DFT results

Sn2SI2 in C2/m by r2SCAN+rVV10 => magnetization M 0.00 Bohr magnetons per atom
CaTeO3 in Pnma by r2SCAN meta-GGA => magnetization M 0.00 Bohr magnetons per atom
Gd2IrPtH4 in Amm2 by r2SCAN meta-GGA (remark: the magnetic order is undecided) => magnetization M 1.81 Bohr magnetons per atom
CsRb2OBr in P4/mmm by r2SCAN+rVV10 => magnetization M 0.00 Bohr magnetons per atom